First-principles data

Q: What does r2SCAN+rVV10 on r2SCAN geometries give for (0001) cleavage through a layer of substitutional Ir on Ru sites in Ru (ruthenium) in P6_3/mmc (Ir coverage 3.95 atoms nm⁻² or 1 per 4 primitive 1×1 cells, no net cell charge, cleavage through a 2.13 Å interlayer gap) (remark: the same calculation in r2SCAN missed its lab check)?
A: The relaxed ΔW_sep per Ir atom (bulk-to-surface E_seg, negative if embrittling) is -0.16 eV and the relative shift of the relaxed separation work from the pure-crystal value is -1.6 %.